Relaxed structures from a DFT study of these cases:
- MoO2Cl2 adsorbed on Si0.5Ge0.5(100), with OH on each dimer's Si and H on its Ge, on alternate sides of the row
- the reaction O-H* + MoO2Cl2 → O-MoO2Cl* + HCl on Si0.5Ge0.5(100), with OH on each dimer's Si and H on its Ge, on alternate sides of the row
- the reaction Ge-H* + MoO2Cl2 → Ge-(MoO2Cl2·H)* on Si0.5Ge0.5(100), with OH on each dimer's Si and H on its Ge, on alternate sides of the row
- the reaction MoO2Cl2 → MoO2Cl* + Cl* (opening one of the surface's Si-Ge bonds) on Si0.5Ge0.5(100), with OH on each dimer's Si and H on its Ge, on alternate sides of the row
- the reaction MoO2Cl2 → MoOCl2(H)* + O* (in which the surface's Si-Ge bond parts, with what it took from the surface in brackets, with further changes of bonds) on Si0.5Ge0.5(100), with OH on each dimer's Si and H on its Ge, on alternate sides of the row
- the reaction O-H* + MoO2Cl2 → O-MoOCl2(OH)* on Si0.5Ge0.5(100), with OH on each dimer's Si and H on its Ge, on alternate sides of the row
- the reaction Ge-H* + MoO2Cl2 → Ge-MoO2Cl* + HCl on Si0.5Ge0.5(100), with OH on each dimer's Si and H on its Ge, on alternate sides of the row

They can include metastable forms and reference structures, such as a clean host or a free molecule. Learned potentials proposed many of the starting structures, and made any amorphous part.

A slab (Cl2Ge28H24MoO6Si28), relaxed in r2SCAN+rVV10 with the first 32 atoms held:
89
Lattice="11.0667 0 0 0 11.0667 0 0 0 30" pbc="T T F"
H 3.598 0.842 6.015
H 9.121 0.841 6.006
H 4.704 1.916 6.021
H 10.257 1.954 6.036
H 0.807 3.582 6.037
H 6.372 3.599 6.017
H 1.93 4.685 6.029
H 7.483 4.721 6.046
H 9.133 6.326 6.044
H 3.584 6.371 6
H 4.724 7.488 6.036
H 10.237 7.505 6.044
H 0.831 9.102 6.049
H 6.342 9.119 6.042
H 1.928 10.234 6.017
H 7.467 10.225 6.018
Ge 2.767 0 6.959
Ge 8.3 0 6.959
Si 0 2.767 6.959
Ge 5.533 2.767 6.959
Ge 2.767 5.533 6.959
Si 8.3 5.533 6.959
Si 0 8.3 6.959
Si 5.533 8.3 6.959
Si 1.383 1.383 8.343
Ge 6.917 1.383 8.343
Si 4.15 4.15 8.343
Ge 9.683 4.15 8.343
Si 1.383 6.917 8.343
Si 6.917 6.917 8.343
Ge 4.15 9.683 8.343
Ge 9.683 9.683 8.343
Si 2.723 2.809 9.676
Si 0.051 5.516 9.699
Ge 5.54 5.527 9.722
Ge 2.755 8.273 9.74
Si 8.256 8.307 9.689
Si 5.546 11.055 9.715
Ge 11.065 0.043 9.761
Ge 8.331 2.735 9.787
Ge 4.118 1.392 10.994
Ge 9.67 6.908 10.981
Si 1.363 4.131 11.131
Si 6.936 4.154 11.069
Si 1.397 9.695 11.053
Si 9.711 1.393 11.228
Ge 4.168 6.914 11.215
Ge 6.907 9.68 11.167
Si 8.307 5.529 12.348
Ge 5.531 2.78 12.394
Ge 11.049 8.33 12.372
Si 2.773 11.045 12.352
Ge 8.333 0 12.65
Si 0.028 2.765 12.567
Ge 2.723 5.499 12.608
Si 5.538 8.312 12.624
Si 1.439 1.276 13.787
Si 7.012 6.852 13.797
Si 4.084 9.761 13.84
Ge 9.652 4.239 13.867
Ge 1.296 6.992 13.924
Si 9.763 9.603 13.927
Ge 6.823 1.438 13.967
Ge 4.188 4.082 13.971
Si 4.982 0.435 15.134
Ge 3.226 2.153 15.126
Si 6.067 5.099 15.054
Ge 8.808 7.755 15.134
Ge 2.261 8.883 15.127
Si 0.487 10.602 15.079
Ge 7.782 3.338 15.174
Si 10.569 6.037 15.167
H 2.725 2.46 16.547
H 8.174 3.033 16.626
O 5.657 5.761 16.582
H 8.332 8.121 16.552
H 2.661 8.534 16.569
O 11.06 11.06 16.592
O 10.961 5.628 16.711
O 5.314 10.93 16.653
H 6.041 6.632 16.752
O 2.837 5.35 16.937
H 0.837 5.491 16.888
H 0.612 0.498 17.128
H 5.607 0.502 17.309
Cl 5.179 3.309 18.094
Mo 3.991 5.277 18.175
Cl 4.711 7.368 18.777
O 3.095 4.944 19.551

A slab (Cl2Ge28H24MoO6Si28), relaxed in r2SCAN+rVV10 with the first 32 atoms held:
89
Lattice="11.0667 0 0 0 11.0667 0 0 0 30" pbc="T T F"
H 3.598 0.842 6.015
H 9.121 0.841 6.006
H 4.704 1.916 6.021
H 10.257 1.954 6.036
H 0.807 3.582 6.037
H 6.372 3.599 6.017
H 1.93 4.685 6.029
H 7.483 4.721 6.046
H 9.133 6.326 6.044
H 3.584 6.371 6
H 4.724 7.488 6.036
H 10.237 7.505 6.044
H 0.831 9.102 6.049
H 6.342 9.119 6.042
H 1.928 10.234 6.017
H 7.467 10.225 6.018
Ge 2.767 0 6.959
Ge 8.3 0 6.959
Si 0 2.767 6.959
Ge 5.533 2.767 6.959
Ge 2.767 5.533 6.959
Si 8.3 5.533 6.959
Si 0 8.3 6.959
Si 5.533 8.3 6.959
Si 1.383 1.383 8.343
Ge 6.917 1.383 8.343
Si 4.15 4.15 8.343
Ge 9.683 4.15 8.343
Si 1.383 6.917 8.343
Si 6.917 6.917 8.343
Ge 4.15 9.683 8.343
Ge 9.683 9.683 8.343
Si 2.743 2.801 9.676
Si 0.04 5.518 9.703
Ge 5.529 5.535 9.723
Ge 2.75 8.279 9.743
Si 8.266 8.287 9.683
Si 5.54 11.065 9.715
Ge 0.001 0.041 9.762
Ge 8.336 2.735 9.79
Ge 4.134 1.403 11.032
Ge 9.655 6.89 11.018
Si 1.377 4.131 11.098
Si 6.931 4.161 11.057
Si 1.398 9.701 11.067
Ge 6.9 9.66 11.118
Si 9.72 1.394 11.23
Ge 4.154 6.917 11.223
Ge 5.567 2.815 12.434
Si 8.244 5.524 12.39
Ge 11.054 8.323 12.384
Si 2.762 11.065 12.378
Si 0.073 2.772 12.544
Ge 2.704 5.487 12.604
Si 5.526 8.343 12.603
Ge 8.334 11.012 12.589
Si 1.444 1.292 13.842
Ge 9.693 4.256 13.812
Si 6.98 6.913 13.812
Si 4.073 9.772 13.845
Ge 6.831 1.359 13.916
Ge 1.293 6.989 13.949
Si 9.769 9.612 13.921
Ge 4.169 4.08 13.972
Ge 8.792 7.787 15.135
Ge 2.264 8.885 15.144
Si 0.496 10.588 15.115
Si 5 0.412 15.163
Ge 3.251 2.157 15.182
Ge 8.513 2.608 15.154
Si 5.603 5.582 15.167
Si 10.541 6.053 15.172
H 9.608 1.562 15.449
O 4.766 6.627 16.111
O 6.617 4.701 16.171
H 2.804 2.519 16.603
H 8.345 8.156 16.556
H 2.646 8.562 16.591
O 5.373 10.879 16.645
O 11.008 5.619 16.688
H 4.089 6.294 16.708
O 0.204 10.917 16.705
H 10.483 0.357 16.936
H 5.963 0.313 17.222
Mo 7.431 3.54 17.346
H 10.333 5.283 17.293
Cl 8.089 1.339 17.949
O 8.634 4.412 18.122
Cl 5.467 3.068 18.456

A slab (Cl2Ge28H24MoO6Si28), relaxed in r2SCAN+rVV10 with the first 32 atoms held:
89
Lattice="11.0667 0 0 0 11.0667 0 0 0 30" pbc="T T F"
H 3.598 0.842 6.015
H 9.121 0.841 6.006
H 4.704 1.916 6.021
H 10.257 1.954 6.036
H 0.807 3.582 6.037
H 6.372 3.599 6.017
H 1.93 4.685 6.029
H 7.483 4.721 6.046
H 9.133 6.326 6.044
H 3.584 6.371 6
H 4.724 7.488 6.036
H 10.237 7.505 6.044
H 0.831 9.102 6.049
H 6.342 9.119 6.042
H 1.928 10.234 6.017
H 7.467 10.225 6.018
Ge 2.767 0 6.959
Ge 8.3 0 6.959
Si 0 2.767 6.959
Ge 5.533 2.767 6.959
Ge 2.767 5.533 6.959
Si 8.3 5.533 6.959
Si 0 8.3 6.959
Si 5.533 8.3 6.959
Si 1.383 1.383 8.343
Ge 6.917 1.383 8.343
Si 4.15 4.15 8.343
Ge 9.683 4.15 8.343
Si 1.383 6.917 8.343
Si 6.917 6.917 8.343
Ge 4.15 9.683 8.343
Ge 9.683 9.683 8.343
Si 2.724 2.812 9.672
Si 0.049 5.518 9.702
Ge 5.538 5.527 9.723
Ge 2.755 8.274 9.744
Si 8.256 8.305 9.686
Si 5.545 11.051 9.714
Ge 0 0.04 9.76
Ge 8.332 2.739 9.788
Ge 4.114 1.392 10.986
Ge 9.663 6.906 10.986
Si 1.377 4.141 11.129
Si 6.934 4.156 11.071
Si 1.395 9.695 11.06
Si 9.718 1.395 11.223
Ge 4.166 6.912 11.22
Ge 6.898 9.663 11.161
Ge 5.531 2.772 12.387
Si 8.28 5.548 12.359
Ge 11.051 8.32 12.377
Si 2.767 11.059 12.352
Si 0.049 2.772 12.553
Ge 2.735 5.498 12.63
Si 5.532 8.302 12.636
Ge 8.333 11.052 12.617
Si 1.454 1.304 13.803
Ge 9.664 4.241 13.826
Si 4.076 9.768 13.827
Ge 6.818 1.393 13.935
Si 6.991 6.855 13.852
Si 9.754 9.609 13.906
Ge 4.214 4.077 13.985
Ge 1.292 6.986 13.952
Si 4.988 0.42 15.144
Ge 7.831 3.268 15.103
Si 6.137 5.021 15.069
Ge 8.804 7.78 15.134
Ge 2.225 8.931 15.097
Si 0.459 10.634 15.054
Ge 3.258 2.157 15.155
Si 10.529 6.03 15.153
H 2.809 2.49 16.589
H 8.181 3.01 16.582
H 8.377 8.145 16.564
H 2.575 8.667 16.569
O 11.035 11.062 16.577
O 5.932 5.393 16.732
O 10.838 5.474 16.678
O 5.359 8.121 16.713
O 5.334 11.03 16.688
H 5.406 10.074 16.826
H 0.582 0.503 17.114
Cl 3.06 5.723 17.187
H 0.46 5.922 17.18
H 6.592 4.98 17.302
Mo 4.771 7.075 17.91
O 3.895 8.07 18.934
Cl 6.39 6.447 19.397

A slab (Cl2Ge28H24MoO6Si28), relaxed in r2SCAN+rVV10 with the first 32 atoms held:
89
Lattice="11.0667 0 0 0 11.0667 0 0 0 30" pbc="T T F"
H 3.598 0.842 6.015
H 9.121 0.841 6.006
H 4.704 1.916 6.021
H 10.257 1.954 6.036
H 0.807 3.582 6.037
H 6.372 3.599 6.017
H 1.93 4.685 6.029
H 7.483 4.721 6.046
H 9.133 6.326 6.044
H 3.584 6.371 6
H 4.724 7.488 6.036
H 10.237 7.505 6.044
H 0.831 9.102 6.049
H 6.342 9.119 6.042
H 1.928 10.234 6.017
H 7.467 10.225 6.018
Ge 2.767 0 6.959
Ge 8.3 0 6.959
Si 0 2.767 6.959
Ge 5.533 2.767 6.959
Ge 2.767 5.533 6.959
Si 8.3 5.533 6.959
Si 0 8.3 6.959
Si 5.533 8.3 6.959
Si 1.383 1.383 8.343
Ge 6.917 1.383 8.343
Si 4.15 4.15 8.343
Ge 9.683 4.15 8.343
Si 1.383 6.917 8.343
Si 6.917 6.917 8.343
Ge 4.15 9.683 8.343
Ge 9.683 9.683 8.343
Si 2.739 2.8 9.669
Si 0.033 5.521 9.703
Ge 5.533 5.538 9.723
Ge 2.752 8.282 9.743
Si 8.265 8.282 9.689
Si 5.543 11.058 9.714
Ge 0.003 0.043 9.762
Ge 8.338 2.736 9.79
Ge 4.129 1.398 11.015
Ge 9.65 6.885 11.036
Si 1.371 4.131 11.088
Si 6.939 4.168 11.058
Si 1.399 9.703 11.067
Ge 6.9 9.654 11.127
Si 9.719 1.392 11.231
Ge 4.162 6.926 11.222
Ge 5.551 2.818 12.397
Si 8.247 5.511 12.425
Ge 11.048 8.335 12.383
Si 2.771 11.062 12.377
Si 0.076 2.77 12.54
Ge 2.692 5.502 12.577
Si 5.539 8.333 12.626
Ge 8.334 11.013 12.594
Si 1.451 1.296 13.83
Ge 9.703 4.229 13.847
Ge 6.804 1.371 13.88
Ge 4.15 4.087 13.925
Si 6.982 6.894 13.861
Ge 1.292 6.995 13.93
Si 9.773 9.618 13.937
Si 4.076 9.77 13.859
Si 4.992 0.442 15.149
Ge 2.257 8.876 15.143
Si 0.512 10.602 15.116
Ge 3.25 2.18 15.162
Ge 8.48 2.574 15.156
Si 5.557 5.542 15.169
Si 10.575 6.042 15.184
Ge 8.816 7.78 15.157
H 9.532 1.483 15.443
O 4.578 6.44 16.129
O 6.454 4.543 16.175
H 2.827 2.549 16.591
H 8.378 8.165 16.577
H 2.634 8.545 16.59
O 0.058 5.652 16.678
H 4.952 7.14 16.672
O 0.259 10.965 16.705
O 5.4 10.978 16.656
H 10.784 0.664 16.929
H 10.647 5.018 17.23
H 5.74 0.57 17.275
Mo 7.528 3.63 17.355
O 6.619 2.391 18.025
Cl 9.708 2.926 17.997
Cl 7.966 5.496 18.629

A slab (Cl2Ge28H24MoO6Si28), relaxed in r2SCAN+rVV10 with the first 32 atoms held:
89
Lattice="11.0667 0 0 0 11.0667 0 0 0 30" pbc="T T F"
H 3.598 0.842 6.015
H 9.121 0.841 6.006
H 4.704 1.916 6.021
H 10.257 1.954 6.036
H 0.807 3.582 6.037
H 6.372 3.599 6.017
H 1.93 4.685 6.029
H 7.483 4.721 6.046
H 9.133 6.326 6.044
H 3.584 6.371 6
H 4.724 7.488 6.036
H 10.237 7.505 6.044
H 0.831 9.102 6.049
H 6.342 9.119 6.042
H 1.928 10.234 6.017
H 7.467 10.225 6.018
Ge 2.767 0 6.959
Ge 8.3 0 6.959
Si 0 2.767 6.959
Ge 5.533 2.767 6.959
Ge 2.767 5.533 6.959
Si 8.3 5.533 6.959
Si 0 8.3 6.959
Si 5.533 8.3 6.959
Si 1.383 1.383 8.343
Ge 6.917 1.383 8.343
Si 4.15 4.15 8.343
Ge 9.683 4.15 8.343
Si 1.383 6.917 8.343
Si 6.917 6.917 8.343
Ge 4.15 9.683 8.343
Ge 9.683 9.683 8.343
Si 2.726 2.811 9.675
Si 0.049 5.515 9.704
Ge 5.538 5.525 9.721
Ge 2.756 8.273 9.742
Si 8.258 8.307 9.686
Si 5.544 11.052 9.716
Ge 11.063 0.043 9.757
Ge 8.333 2.739 9.788
Ge 4.117 1.394 10.993
Ge 9.663 6.906 10.985
Si 1.372 4.134 11.133
Si 6.934 4.155 11.07
Si 1.389 9.694 11.05
Si 9.719 1.397 11.227
Ge 4.164 6.905 11.217
Ge 6.904 9.672 11.163
Si 2.741 0.004 12.345
Ge 5.54 2.77 12.395
Si 8.277 5.552 12.355
Ge 11.057 8.318 12.373
Si 0.045 2.767 12.568
Ge 2.739 5.484 12.627
Si 5.54 8.296 12.621
Ge 8.344 11.055 12.63
Si 1.44 1.29 13.835
Ge 9.65 4.245 13.823
Si 6.986 6.848 13.849
Si 4.063 9.762 13.782
Ge 1.299 6.981 13.943
Si 9.771 9.606 13.907
Ge 6.866 1.435 13.961
Ge 4.234 4.079 13.983
Si 4.988 0.435 15.046
Si 6.085 5.09 15.144
Si 10.524 6.035 15.141
Ge 8.8 7.785 15.121
Ge 2.255 8.905 15.119
Si 0.469 10.606 15.104
Ge 3.251 2.167 15.158
Ge 7.815 3.344 15.151
H 2.843 2.469 16.605
H 8.299 3.035 16.573
H 8.382 8.15 16.554
H 2.71 8.574 16.558
O 5.395 10.834 16.574
O 10.846 5.461 16.658
O 5.763 5.65 16.669
H 4.993 9.973 16.747
O 0.086 11.009 16.656
H 10.214 0.095 16.84
O 8.202 0.185 16.941
H 0.052 6.091 17.329
H 5.629 4.99 17.356
Cl 5.845 2.212 18.109
Mo 7.045 0.249 18.176
Cl 6.325 9.219 18.767
O 7.934 0.572 19.558

A slab (Cl2Ge28H24MoO6Si28), relaxed in r2SCAN+rVV10 with the first 32 atoms held:
89
Lattice="11.0667 0 0 0 11.0667 0 0 0 30" pbc="T T F"
H 3.598 0.842 6.015
H 9.121 0.841 6.006
H 4.704 1.916 6.021
H 10.257 1.954 6.036
H 0.807 3.582 6.037
H 6.372 3.599 6.017
H 1.93 4.685 6.029
H 7.483 4.721 6.046
H 9.133 6.326 6.044
H 3.584 6.371 6
H 4.724 7.488 6.036
H 10.237 7.505 6.044
H 0.831 9.102 6.049
H 6.342 9.119 6.042
H 1.928 10.234 6.017
H 7.467 10.225 6.018
Ge 2.767 0 6.959
Ge 8.3 0 6.959
Si 0 2.767 6.959
Ge 5.533 2.767 6.959
Ge 2.767 5.533 6.959
Si 8.3 5.533 6.959
Si 0 8.3 6.959
Si 5.533 8.3 6.959
Si 1.383 1.383 8.343
Ge 6.917 1.383 8.343
Si 4.15 4.15 8.343
Ge 9.683 4.15 8.343
Si 1.383 6.917 8.343
Si 6.917 6.917 8.343
Ge 4.15 9.683 8.343
Ge 9.683 9.683 8.343
Si 2.738 2.801 9.67
Si 0.036 5.52 9.706
Ge 5.531 5.539 9.723
Ge 2.751 8.282 9.743
Si 8.267 8.28 9.688
Si 5.542 11.059 9.713
Ge 0.003 0.043 9.763
Ge 8.337 2.737 9.789
Ge 4.127 1.398 11.015
Ge 9.651 6.883 11.035
Si 1.374 4.131 11.096
Si 6.938 4.169 11.058
Si 1.399 9.702 11.068
Ge 6.9 9.653 11.121
Si 9.721 1.397 11.23
Ge 4.158 6.925 11.223
Ge 5.55 2.817 12.396
Si 8.247 5.511 12.424
Ge 11.052 8.329 12.385
Si 2.768 11.064 12.379
Si 0.073 2.776 12.549
Ge 2.699 5.498 12.591
Si 5.535 8.336 12.619
Ge 8.334 11.014 12.584
Si 1.452 1.3 13.834
Si 6.977 6.9 13.848
Ge 6.803 1.364 13.871
Ge 4.167 4.085 13.941
Ge 9.697 4.235 13.859
Ge 1.291 6.988 13.943
Si 9.777 9.627 13.926
Si 4.074 9.768 13.856
Si 4.994 0.437 15.147
Ge 8.481 2.556 15.147
Ge 8.8 7.803 15.141
Ge 2.257 8.876 15.145
Si 0.513 10.603 15.118
Ge 3.256 2.176 15.168
Si 5.59 5.538 15.182
Si 10.549 6.068 15.192
H 9.542 1.465 15.406
O 6.531 4.57 16.172
O 4.606 6.423 16.15
H 2.834 2.541 16.598
H 8.36 8.185 16.562
H 2.64 8.547 16.591
O 11.057 5.696 16.708
H 4.974 7.145 16.669
O 0.251 10.95 16.708
O 5.408 10.972 16.652
H 10.761 0.637 16.941
H 5.728 0.57 17.276
Mo 7.557 3.591 17.356
H 10.402 5.525 17.397
O 6.53 2.438 18.01
Cl 9.613 2.693 18.055
Cl 8.154 5.492 18.549

A slab (Ge28H24O4Si28), relaxed in r2SCAN+rVV10 with the first 32 atoms held:
84
Lattice="11.0667 0 0 0 11.0667 0 0 0 30" pbc="T T F"
H 3.598 0.842 6.015
H 9.121 0.841 6.006
H 4.704 1.916 6.021
H 10.257 1.954 6.036
H 0.807 3.582 6.037
H 6.372 3.599 6.017
H 1.93 4.685 6.029
H 7.483 4.721 6.046
H 9.133 6.326 6.044
H 3.584 6.371 6
H 4.724 7.488 6.036
H 10.237 7.505 6.044
H 0.831 9.102 6.049
H 6.342 9.119 6.042
H 1.928 10.234 6.017
H 7.467 10.225 6.018
Ge 2.767 0 6.959
Ge 8.3 0 6.959
Si 0 2.767 6.959
Ge 5.533 2.767 6.959
Ge 2.767 5.533 6.959
Si 8.3 5.533 6.959
Si 0 8.3 6.959
Si 5.533 8.3 6.959
Si 1.383 1.383 8.343
Ge 6.917 1.383 8.343
Si 4.15 4.15 8.343
Ge 9.683 4.15 8.343
Si 1.383 6.917 8.343
Si 6.917 6.917 8.343
Ge 4.15 9.683 8.343
Ge 9.683 9.683 8.343
Si 2.723 2.808 9.674
Si 0.047 5.517 9.703
Ge 5.538 5.529 9.721
Ge 2.755 8.275 9.742
Si 8.257 8.305 9.688
Si 5.547 11.05 9.715
Ge 0.001 0.042 9.761
Ge 8.333 2.739 9.787
Ge 4.116 1.388 10.988
Ge 9.661 6.903 10.99
Si 1.366 4.132 11.13
Si 6.935 4.158 11.065
Si 1.398 9.697 11.059
Si 9.717 1.396 11.225
Ge 4.166 6.915 11.217
Ge 6.904 9.669 11.166
Ge 5.532 2.776 12.378
Si 8.279 5.542 12.364
Ge 11.051 8.326 12.372
Si 2.772 11.053 12.359
Si 0.037 2.767 12.569
Ge 2.731 5.492 12.61
Si 5.539 8.304 12.634
Ge 8.337 11.062 12.63
Si 1.45 1.29 13.811
Si 6.981 6.839 13.846
Si 4.088 9.767 13.838
Ge 6.826 1.424 13.941
Ge 9.638 4.231 13.851
Ge 1.295 6.983 13.928
Si 9.766 9.612 13.914
Ge 4.22 4.088 13.96
Si 4.982 0.457 15.132
Ge 3.248 2.178 15.138
Si 6.066 5.075 15.135
Si 10.536 6.032 15.137
Ge 8.8 7.775 15.114
Ge 2.258 8.889 15.116
Si 0.485 10.606 15.076
Ge 7.781 3.315 15.151
H 8.375 8.144 16.548
H 2.819 2.503 16.581
H 8.179 2.989 16.603
H 2.653 8.545 16.564
O 0.004 11.046 16.602
O 5.282 0.084 16.72
O 5.658 5.541 16.676
O 10.883 5.485 16.664
H 5.944 10.477 16.895
H 0.6 0.554 17.09
H 0.355 6.057 17.217
H 6.192 5.188 17.391

A slab (Cl2Ge28H24MoO6Si28, net moment 1 μB), relaxed in r2SCAN+rVV10 with the first 32 atoms held:
89
Lattice="11.0667 0 0 0 11.0667 0 0 0 30" pbc="T T F"
H 3.598 0.842 6.015
H 9.121 0.841 6.006
H 4.704 1.916 6.021
H 10.257 1.954 6.036
H 0.807 3.582 6.037
H 6.372 3.599 6.017
H 1.93 4.685 6.029
H 7.483 4.721 6.046
H 9.133 6.326 6.044
H 3.584 6.371 6
H 4.724 7.488 6.036
H 10.237 7.505 6.044
H 0.831 9.102 6.049
H 6.342 9.119 6.042
H 1.928 10.234 6.017
H 7.467 10.225 6.018
Ge 2.767 0 6.959
Ge 8.3 0 6.959
Si 0 2.767 6.959
Ge 5.533 2.767 6.959
Ge 2.767 5.533 6.959
Si 8.3 5.533 6.959
Si 0 8.3 6.959
Si 5.533 8.3 6.959
Si 1.383 1.383 8.343
Ge 6.917 1.383 8.343
Si 4.15 4.15 8.343
Ge 9.683 4.15 8.343
Si 1.383 6.917 8.343
Si 6.917 6.917 8.343
Ge 4.15 9.683 8.343
Ge 9.683 9.683 8.343
Si 2.743 2.797 9.678
Si 0.032 5.523 9.713
Ge 5.533 5.539 9.733
Si 8.267 8.278 9.697
Si 5.543 11.058 9.728
Ge 0.003 0.045 9.768
Ge 8.334 2.74 9.801
Ge 2.751 8.284 9.75
Ge 4.14 1.407 11.032
Ge 9.645 6.878 11.044
Si 1.365 4.125 11.083
Si 6.938 4.172 11.069
Ge 6.9 9.645 11.129
Si 1.402 9.707 11.07
Si 9.716 1.391 11.231
Ge 4.157 6.931 11.224
Ge 5.554 2.836 12.437
Ge 11.046 8.34 12.389
Si 2.777 11.063 12.392
Si 8.245 5.512 12.451
Si 0.064 2.781 12.562
Ge 2.678 5.497 12.589
Ge 8.317 11.02 12.613
Si 5.542 8.328 12.658
Si 1.449 1.302 13.829
Ge 6.841 1.401 13.909
Ge 4.141 4.126 13.942
Ge 9.676 4.203 13.877
Si 6.965 6.877 13.888
Ge 1.281 6.993 13.93
Si 9.766 9.62 13.934
Si 4.087 9.778 13.877
Si 0.517 10.598 15.129
Si 5.003 0.472 15.173
Ge 3.247 2.198 15.167
Si 10.554 6.04 15.202
Ge 8.802 7.785 15.172
Ge 2.261 8.873 15.162
Ge 8.517 2.545 15.263
Si 5.598 5.493 15.266
H 9.616 1.457 15.401
O 6.487 4.399 16.044
O 4.681 6.436 16.241
H 2.81 2.56 16.592
H 8.378 8.196 16.584
H 2.637 8.525 16.602
O 0.046 5.662 16.688
O 0.27 10.952 16.716
O 5.407 11.037 16.68
H 10.792 0.646 16.954
H 5.068 6.704 17.082
H 5.747 0.637 17.296
H 10.628 5.057 17.271
Mo 7.537 3.541 17.429
O 6.589 2.322 18.082
Cl 9.73 3.14 18.214
Cl 7.594 5.65 18.457

A slab (Ge28H24O4Si28), relaxed in r2SCAN+rVV10 with the first 32 atoms held:
84
Lattice="11.0667 0 0 0 11.0667 0 0 0 30" pbc="T T F"
H 3.598 0.842 6.015
H 9.121 0.841 6.006
H 4.704 1.916 6.021
H 10.257 1.954 6.036
H 0.807 3.582 6.037
H 6.372 3.599 6.017
H 1.93 4.685 6.029
H 7.483 4.721 6.046
H 9.133 6.326 6.044
H 3.584 6.371 6
H 4.724 7.488 6.036
H 10.237 7.505 6.044
H 0.831 9.102 6.049
H 6.342 9.119 6.042
H 1.928 10.234 6.017
H 7.467 10.225 6.018
Ge 2.767 0 6.959
Ge 8.3 0 6.959
Si 0 2.767 6.959
Ge 5.533 2.767 6.959
Ge 2.767 5.533 6.959
Si 8.3 5.533 6.959
Si 0 8.3 6.959
Si 5.533 8.3 6.959
Si 1.383 1.383 8.343
Ge 6.917 1.383 8.343
Si 4.15 4.15 8.343
Ge 9.683 4.15 8.343
Si 1.383 6.917 8.343
Si 6.917 6.917 8.343
Ge 4.15 9.683 8.343
Ge 9.683 9.683 8.343
Si 2.724 2.808 9.675
Si 0.049 5.515 9.703
Ge 5.536 5.53 9.721
Ge 2.754 8.276 9.742
Si 8.257 8.306 9.688
Si 5.546 11.052 9.715
Ge 0.001 0.04 9.76
Ge 8.334 2.737 9.786
Ge 4.116 1.389 10.992
Ge 9.665 6.905 10.987
Si 1.367 4.131 11.132
Si 6.935 4.157 11.061
Si 1.398 9.697 11.061
Si 9.718 1.394 11.224
Ge 4.163 6.915 11.217
Ge 6.904 9.673 11.164
Ge 5.534 2.779 12.38
Si 8.282 5.541 12.354
Ge 11.054 8.323 12.376
Si 2.767 11.056 12.364
Si 0.039 2.759 12.569
Ge 2.73 5.491 12.614
Si 5.534 8.31 12.627
Ge 8.342 11.06 12.632
Si 1.449 1.288 13.824
Ge 9.645 4.235 13.841
Si 6.985 6.848 13.826
Si 4.081 9.763 13.839
Ge 6.828 1.424 13.941
Ge 1.3 6.985 13.937
Si 9.775 9.615 13.92
Ge 4.215 4.081 13.962
Si 4.989 0.437 15.123
Ge 3.253 2.174 15.145
Ge 7.767 3.339 15.137
Si 6.048 5.105 15.117
Si 10.544 6.04 15.138
Ge 8.799 7.773 15.109
Ge 2.271 8.873 15.139
Si 0.514 10.585 15.096
H 8.364 8.127 16.545
H 2.832 2.511 16.584
H 8.183 3.011 16.592
H 2.669 8.532 16.58
O 5.348 10.932 16.639
O 5.622 5.556 16.655
O 11.011 5.62 16.67
O 0.204 10.973 16.681
H 10.598 0.572 16.841
H 6.021 6.36 16.997
H 10.375 5.136 17.204
H 5.594 0.515 17.303

A slab (Cl2Ge28H24MoO6Si28), relaxed in r2SCAN+rVV10 with the first 32 atoms held:
89
Lattice="11.0667 0 0 0 11.0667 0 0 0 30" pbc="T T F"
H 3.598 0.842 6.015
H 9.121 0.841 6.005
H 4.704 1.916 6.021
H 10.257 1.954 6.036
H 0.807 3.582 6.037
H 6.372 3.599 6.017
H 1.93 4.685 6.029
H 7.483 4.721 6.046
H 9.133 6.326 6.044
H 3.584 6.371 6
H 4.724 7.489 6.036
H 10.237 7.505 6.044
H 0.831 9.102 6.049
H 6.342 9.119 6.042
H 1.928 10.234 6.017
H 7.467 10.225 6.018
Ge 2.767 0 6.959
Ge 8.3 0 6.959
Si 0 2.767 6.959
Ge 5.533 2.767 6.959
Ge 2.767 5.533 6.959
Si 8.3 5.533 6.959
Si 0 8.3 6.959
Si 5.533 8.3 6.959
Si 1.383 1.383 8.343
Ge 6.917 1.383 8.343
Si 4.15 4.15 8.343
Ge 9.683 4.15 8.343
Si 1.383 6.917 8.343
Si 6.917 6.917 8.343
Ge 4.15 9.683 8.343
Ge 9.683 9.683 8.343
Si 5.539 0 9.709
Si 2.741 2.802 9.675
Si 0.038 5.518 9.705
Ge 5.53 5.536 9.723
Ge 2.75 8.28 9.745
Si 8.267 8.279 9.683
Ge 0 0.045 9.762
Ge 8.338 2.735 9.789
Ge 4.136 1.406 11.027
Ge 9.652 6.881 11.031
Si 1.374 4.133 11.1
Si 6.935 4.162 11.056
Si 1.399 9.706 11.065
Ge 6.901 9.661 11.101
Si 9.719 1.395 11.234
Ge 4.157 6.919 11.223
Si 2.765 0.006 12.375
Ge 5.574 2.813 12.426
Si 8.237 5.51 12.417
Ge 11.049 8.331 12.379
Si 0.068 2.778 12.552
Ge 2.71 5.483 12.602
Si 5.534 8.354 12.59
Ge 8.326 11.006 12.577
Si 1.447 1.301 13.838
Si 6.984 6.932 13.815
Si 4.076 9.772 13.835
Ge 6.824 1.344 13.903
Ge 9.695 4.253 13.86
Ge 1.295 6.993 13.928
Si 9.771 9.624 13.92
Ge 4.184 4.071 13.97
H 9.71 1.404 15.047
Si 5.496 5.697 15.132
Ge 8.793 7.806 15.142
Ge 2.255 8.896 15.116
Si 0.502 10.598 15.109
Si 4.99 0.414 15.161
Ge 3.255 2.161 15.18
Ge 8.589 2.477 15.156
Si 10.549 6.079 15.177
O 4.522 6.821 15.826
H 3.862 6.55 16.471
H 2.832 2.526 16.61
H 8.345 8.174 16.562
H 2.606 8.592 16.576
O 0.003 5.669 16.686
O 0.296 10.896 16.708
O 5.363 10.904 16.65
Cl 6.584 4.894 16.765
H 10.589 0.289 17.065
H 5.717 0.475 17.289
H 10.426 5.35 17.33
Mo 8.209 2.473 17.715
O 9.212 1.142 17.984
O 6.604 1.99 17.977
Cl 9 4.206 18.967
